Computed values

Al(N(CH3)2)(Me-amd) adsorbed on Al-terminated Ni2Al3(10-11), Me-amd: N,N'-dimethylacetamidinate by rev-vdW-DF2 => shortest adsorbate-surface Al-Al bond length 2.54 Å, nearest surface Al distance from adsorbate N 2.00 Å, nearest surface Al distance from adsorbate C 2.05 Å, longest Al–N bond in the adsorbed species 1.97 Å, longest C–N bond in the adsorbed species 1.55 Å, intra-adsorbate Al–C bond length 2.53 Å